DFT results

* ferroelectric Pca2_1 Hf0.5Zr0.5O2(001) film sandwiched between Ta-terminated TaN(111) electrodes under short-circuit conditions, 8 cation planes thick, ordered alloy, rock-salt TaN strained to fit the film, abrupt single-domain model, polarization counted from cubic fluorite, with 1/2 O removed and 1/2 N added for each outermost cation at its top interface, polarized toward the top interface, at the interface that the polarization points toward: r2SCAN+rVV10 (remark: not checked against measurements; an electrode reconstructed; the film reconstructed here) interfacial separation (outermost film cations to first electrode plane) 2.60 angstrom, vertical buckling in the electrode's terminating layer at the interface 0.29 angstrom, areal charge density σ of the nearer electrode half from Bader analysis 4.98 e/nm², average Bader charge of the film's outermost N atoms -1.73 e, average Bader charge of the film's outermost O atoms -1.34 e, max. height of film N above the film's terminating cation layer 1.25 angstrom
* a shorted capacitor of tetragonal (P4mm) KNbO3 (001) between VN(001) electrodes, 16 cation planes thick, ending in NbO2 below and KO above, rock-salt VN strained to fit the film, started as one domain, polarized away from the top interface, at the interface that the polarization points away from: r2SCAN+rVV10 (remark: not checked against measurements) interfacial separation (outermost film cations to first electrode plane) 2.65 angstrom, vertical buckling in the electrode's terminating layer at the interface 0.82 angstrom, areal charge density σ of the nearer electrode half from Bader analysis 2.84 e/nm², average Bader charge of the film's outermost O atoms -1.07 e, max. height of film O above the film's terminating cation layer 0.50 angstrom